* gaseous Zr(NMe2)4(PH3): PBE0-D3(BJ) central-atom-to-ligand Zr-N distance 2.059 Å, central-atom-to-ligand Zr-P distance 3.021 Å, IAO charge on the central Zr 1.33 e, central-atom Zr charge from Bader charge analysis 2.40 e